{"compound": "C4H9NO2Se", "space_group": "P-1", "system": "+0.5% uniaxial strain along [010]", "method": "r2SCAN+D3(BJ)", "remark": "doubtful", "effective mass of electrons [mₑ]": 2.12}
{"compound": "K2LiBi", "space_group": "Cmcm", "method": "optPBE-vdW", "effective mass of electrons [mₑ]": 0.10}
{"compound": "InGa2Al3As6", "space_group": "P3m1", "system": "-0.8% uniaxial strain along [11-20]", "method": "r²SCAN", "effective mass of electrons [mₑ]": 0.16}
{"compound": "LiFeBr2I2", "space_group": "C2", "system": "-1.5% biaxial strain in the (001) plane", "method": "vdW-DF2", "effective mass of electrons [mₑ]": 4.88}
{"compound": "Li3NbS2Se2", "space_group": "Cmm2", "method": "SCAN", "effective mass of electrons [mₑ]": 1.76}
{"compound": "GaSCl", "space_group": "Amm2", "system": "+1.5% biaxial strain in the (001) plane", "method": "rev-vdW-DF2", "effective mass of electrons [mₑ]": 0.31}
{"compound": "SnPb3STe3", "space_group": "P3m1", "method": "r²SCAN", "remark": "doubtful: this method may have relaxed the cell to another structure than the given one", "effective mass of electrons [mₑ]": 0.90}
{"compound": "Rb3TcO4", "space_group": "I-42m", "method": "GGA-PBEsol", "effective mass of electrons [mₑ]": 1.46}
{"compound": "PbAs2S4", "space_group": "R-3m", "method": "GAM", "effective mass of electrons [mₑ]": 0.26}
{"compound": "Cs2PdHg2Cl8", "space_group": "C2/m", "system": "on the lattice of Rb2PdHg2Cl8", "method": "HSE", "effective mass of electrons [mₑ]": 1.84}
{"compound": "C4H5N3O5", "space_group": "P-1", "system": "-1.2% biaxial strain in the (001) plane", "method": "r2SCAN+D3(BJ)", "remark": "doubtful", "effective mass of electrons [mₑ]": 4.59}
{"compound": "C6Cl8O4", "space_group": "P-1", "method": "r2SCAN+rVV10", "effective mass of electrons [mₑ]": 5.54}
{"compound": "tungsten(IV) selenide", "space_group": "P-6m2", "system": "at 8 GPa", "method": "HSE06+D3", "effective mass of electrons [mₑ]": 0.41}
{"compound": "lanthanum lutetium oxide", "space_group": "R-3c", "method": "GGA-PBEsol", "effective mass of electrons [mₑ]": 0.60}
{"compound": "Mg5BeSSe5", "space_group": "R3", "method": "LDA", "effective mass of electrons [mₑ]": 0.19}
{"compound": "GaAl6NAs6", "space_group": "Cm", "system": "+1.2% uniaxial strain along [100]", "method": "r²SCAN", "effective mass of electrons [mₑ]": 0.17}